Calculated properties

r2SCAN+rVV10 run on wurtzite-structure AlN containing 12.5 at.% zinc and 12.5 at.% zirconium relative to total cations, fully relaxed, one Al36Zn6Zr6N48 SQS, uniform switching through the layered hexagonal (P6_3/mmc) structure finished: volume per cation site (at the transition state) = 21.16 Å³, c/a ratio (at the transition state) = 1.286, calculated band gap (at the transition state) = 1.3 eV
r2SCAN+rVV10 run on planar-constrained hexagonal h-AlN with 8.33% of the cations replaced by B, Al44B4N48 SQS supercell, one configuration, coherent with wurtzite (0001) at +2% biaxial strain finished: volume per cation site = 18.71 Å³, c/a ratio = 1.419, mean in-plane stress (positive if tensile) = -13.4 GPa